Calculated properties

Q: What does RPBE give for H diffusion along the Σ9 (114)[1-10] symmetric tilt grain boundary in bcc Mo (remark: the same calculation in r2SCAN missed its lab check)?
A: The segregation energy from its most stable site in bulk Mo (negative if bound) is -0.84 eV.